## triclinic lutetium scandium hafnium oxide Lu2Sc2Hf3O12 in P-1
r²SCAN results
net magnetic moment: 0.00 μB per atom

## tetragonal NiCuAl4 intermetallic in P4/mmm
r²SCAN results
density: 4.15 g/cm³
energy above competing phases: 40 meV/atom
cohesive energy: 4.16 eV/atom
states at Fermi level: 0.35 per eV per atom

## orthorhombic lead zirconium oxide Pb2ZrO6 in Pbcn
HSE06 results
volume: 13.1 Å³ per atom

## orthorhombic thallium yttrium nickel oxide TlYNi2O7 in Imma, (001) surface plane, ISPIN = 1
r2SCAN+U results
remark: may be polar
surface energy: 1.70 J/m²

## Li2TiWO6 in R3
r2SCANh results
calculated least direct gap: 5.01 eV
density: 5.44 g/cm³

## monoclinic AsCd2Sb in P21/c, temperature: 600, bands: hse06, carriers: holes, doping: 19
strained cells' stresses (r2SCAN+rVV10) results
longitudinal modulus, as AMSET was given it: 85 GPa

## rhombohedral barium bismuth niobium oxide Ba2BiNbO6 in R-3
G0W0 from r2SCAN, with spin-orbit coupling where it matters, at 300 K results
density-of-states mass of the electrons by G0W0: 1.16 mₑ

## Ir2P in Fm-3m, (111) surface
r²SCAN results
surface energy: 2.05 J/m²